Simulation summary

Compound & Symmetry & System & Method & Result & observed \\
\hline
Ag2CdGeS4 & I-4 & +0.75% biaxial strain in the (001) plane & hybrid DFT (HSE06) & theoretical band gap 1.97 eV & unstrained Ag2CdGeS4 (orthorhombic): band gap 2.32 eV \\
In3LaY2 & P4/mmm & - & DFT (PBEsol) & lattice constant a 3.749 Å; lattice constant c 11.42 Å; density 6.838 g/cm³; mean distance to the nearest neighbour 3.234 Å & - \\
Al2CFHf4 & P-3m1 & - & DFT (r2SCAN) & volume 16.6 Å³ per atom & - \\
Au3Cu5 & Cmmm & at 12 GPa & EAM (force field) & volume 12.7 Å³ per atom & - \\